| Formula | Symmetry | System | Functional | Remark | Result |
|---|---|---|---|---|---|
| In6Zr5Mg | P-1, #2 | neutral indium self-interstitial, periodic cell with 24 atoms | DFT-r2SCAN | - | mean density of states in a window of roughly ±0.4 eV centred on EF 0.510 states/eV per atom |
| BaCo2Si2 | I4/mmm | (101) surface, 11.1 Å film | v2-sregTM | - | work function Φ 4.10 eV |
| Al2NiSr (11-20) | R3m, #160 | 6.3 Å thick film | DFT-HSE06 | - | mean density of states in a window of roughly ±0.2 eV centred on EF 0.574 states/eV per atom |
| Cd5S2Se3 | Imm2, #44 | - | PET-MAD-S 1.6 (machine-learned potential) | - | cell volume per atom 27.4 Å³ per atom |
| Eu2O2S | P-3m1, #164 | neutral sulfur vacancy, supercell size: 30 atoms, reference: pure elements | DFT-r2SCAN | - | formation enthalpy 1.14 eV |
| MnSbTe | P21/c | (001) surface, 8.9 Å film | BEEF-vdW | doubtful | work function Φ 4.78 eV |
| Mo3Nb2Ta | Cmm2, #35 | - | DFT-PBEsol | - | formation energy -0.08 eV per atom |
| D022 Pd3Ta | - | cadmium substitutional on tantalum, substituted fraction x = 1/9 | DFT-HSE06 | - | mean density of states in a window of roughly ±0.4 eV centred on EF 0.309 states/eV per atom |
| InAg8Te6 | P1 | close pair | DFT-r2SCAN | - | mean density of states in a window of roughly ±0.4 eV centred on EF 0.296 states/eV per atom |
| BaScTe3 | C2/m | (110) surface, 11.0 Å film | HISS+SOC | doubtful: it includes the strain energy of another functional's geometry | E_surf 0.22 J/m² |
| AgPdCa4 | P4/mmm, #123 | neutral palladium vacancy, periodic cell with 24 atoms | DFT-PBEsol | - | mean density of states in a window of roughly ±0.4 eV centred on EF 0.670 states/eV per atom |
| SnMn4O8 | C2/m, #12 | - | OFR2 | not the ground state | largest on-site spin moment 3.685 μ_B |